## interstitial H atom in the vicinity of the a-Al₂O₃/a-InGa₃Zn₂O₈ interface, d = 0.6 Å from interface 1 into a-Al₂O₃, bonding: 1 O (q = +1), 2 O (q = -1)
DFT-HSE06 results
remark: one site in one model; a metastable level; the H stays a proton, with its electrons on the stack's own atoms; this method missed its lab check
thermodynamic transition level ε(0/-1) relative to the valence band maximum of amorphous InGa₃Zn₂O₈: 2.01 eV
thermodynamic transition level (0/-1), energy below the conduction band minimum of amorphous InGa₃Zn₂O₈: 0.85 eV
thermodynamic transition level ε(0/-1) relative to the valence band maximum of amorphous Al₂O₃: 1.74 eV
thermodynamic transition level (0/-1), energy below the conduction band minimum of amorphous Al₂O₃: 3.70 eV

## O-vacancy complex with 2 N in place of 2 neighboring O, near the interface between amorphous HfO₂ and the amorphous InGa₃Zn₂O₈ beneath it, a-HfO₂ side of interface 1, d = 0.2 Å
DFT-r2SCAN results
remark: one site in one model; one charge is only metastable; the glass itself may hold the carrier; includes a wider rearrangement of the stack; a lower electronic state wasn't relaxed; the defect moves or rebonds away from this site; a nearby site is lower; a lower state of another sort isn't counted; the same calculation in HSE06 missed its lab check
thermodynamic transition level ε(+4/+3) relative to the valence band maximum of amorphous InGa₃Zn₂O₈: 0.39 eV